Computed values

[transition-state theory with Eckart tunneling on PW6B95-D3(BJ)//ωB97X-D3(BJ)] gas-phase abstraction MoH2Cp2 + NH2 → MoHCp2 + NH3 (remark: not checked against measurements; overstated, as the saddle lies below the reactants): log10 of the rate constant in cm³ molecule⁻¹ s⁻¹ (100 °C, high-pressure limit) = -11.2, log10 of the rate constant in cm³ molecule⁻¹ s⁻¹ (200 °C, high-pressure limit) = -11.4, log10 of the rate constant in cm³ molecule⁻¹ s⁻¹ (300 °C, high-pressure limit) = -11.5, log10 of the rate constant in cm³ molecule⁻¹ s⁻¹ (400 °C, high-pressure limit) = -11.6
[HSE06] V_O with added H near the a-Al₂O₃/a-InGaZnO₄ interface, distance from interface 1 into the amorphous Al₂O₃: 2.0 Å (remark: one site in one model; a metastable level; the passivant doesn't stay bonded at the defect; its depth differs with its charge; this method missed its lab check): transition level above valence band of amorphous InGaZnO4 (+2/+1) = 1.87 eV
[transition-state theory on optB88-vdW//r2SCAN+rVV10] bare W(110), HfI4 adsorbed on a full inhibitor layer of 3-hexyne (bound by hexyne → C6H9* + ½ H2; 3.4 per nm²), less one molecule per cell,, 1.48 nm² cell, gas at 10 Pa (remark: not checked against measurements; with estimated vibrations): log10 of the equilibrium fractional coverage by the intact molecule, ignoring reactions (250 °C) = -6.3
[transition-state theory with Eckart tunneling on PBE0-D3(BJ)//ωB97X-D3(BJ)] gas-phase ligand exchange Cu(Me-amd) + SiH3N(CH3)2 → Cu(N(CH3)2) + SiH3N(C(CH3)(NCH3))(CH3), Me-amd: N,N'-dimethylacetamidinate (remark: not checked against measurements; in ωB97M-V at 300 °C it's limited by the products' separation, so only an upper bound; overstated, as the saddle lies below the reactants): log10 of the rate constant in cm³ molecule⁻¹ s⁻¹ (100 °C, high-pressure limit) = -19.4, log10 of the rate constant in cm³ molecule⁻¹ s⁻¹ (200 °C, high-pressure limit) = -17.3, log10 of the rate constant in cm³ molecule⁻¹ s⁻¹ (300 °C, high-pressure limit) = -16.0, log10 of the rate constant in cm³ molecule⁻¹ s⁻¹ (400 °C, high-pressure limit) = -15.1